When rhombohedral TlScO2 (R-3m) is calculated with HSE, the calculated least direct gap is 1.74 eV.

When chlorate of potash phase II is calculated with r²SCAN, the change of the mean refractive index with pressure is 31.14 10⁻³ per GPa, the largest stress-optic coefficient is 9.2 per TPa and the largest acousto-optic figure of merit for longitudinal sound is 28.55 10⁻¹⁵ s³/kg.